{"formula": "HgCdSeS", "sg": "R3m", "xc": "r2SCAN+rVV10", "heat of formation [eV atom⁻¹]": -0.48}
{"formula": "In2SnBi2", "sg": "#12", "xc": "r2SCAN+rVV10", "heat of formation [eV atom⁻¹]": 0.06}
{"formula": "Ta2MnFe3", "sg": "#194", "xc": "PBEsol", "heat of formation [eV atom⁻¹]": -0.25}
{"formula": "NaInW2O8", "sg": "P2/c", "xc": "r²SCAN", "heat of formation [eV atom⁻¹]": -2.26}